* ruthenium(VI) oxide (RuO3) (P6322, #182): r2SCAN bulk modulus 176 GPa
* Cu3Ga (Pmmn, #59): r2SCAN mean atomic volume 12 Å³/atom
* HfBe8Sn7As16 (I-4), (001) surface: r2SCAN (remark: may be polar) γ_surf 1.0 J m⁻²
* Ga8CrV7O24 (P-3m1, #164): r²SCAN+U (remark: the magnetic order is undecided) largest atomic magnetic moment 2.55 Bohr magnetons, μ0M 0.48 T, energy gain of the FM state over the most stable alternative spin configuration 0.0 meV per magnetic atom